Computed values

r2SCAN+rVV10 predicts that a surface O atom (bonded to 4 Zr; 2.0 Å below the surface's top heavy atom; one of 4 alike) of clean monoclinic ZrO₂(001) slab (remark: the surface is metastable, as it has a lower form) has a d_min(O–Zr) of 2.07 Å and a longest O–Zr bond of 2.47 Å.